Calculated properties

* zinc-blende InP (F-43m), Nb on In's site, charge +2, atom: P with 1 Nb at 2.40 Å and 3 In at 2.66 Å, 2.4 Å from the defect: PBEsol ΔSCF on r2SCAN geometries (remark: such values missed their lab check, which had only other elements; one k-point can split like atoms by about 0.3 eV) P 2p core-electron binding energy shift (ΔCEBE) relative to the pristine lattice 0.55 eV
* zinc-blende GaP, Sb substitutional on Ga, charge +2, atom: P with 3 Ga at 2.41 Å and 1 Sb at 2.49 Å, 2.5 Å from the defect: r2SCAN ΔSCF (remark: such values missed their lab check, which had only other elements; one k-point can split like atoms by about 0.3 eV) P 2p core-electron binding energy shift (ΔCEBE) relative to the pristine lattice 1.22 eV, P 2p initial-state CLS vs. defect-free bulk 1.35 eV, screening contribution to the P 2p binding-energy shift with respect to the pristine crystal -0.13 eV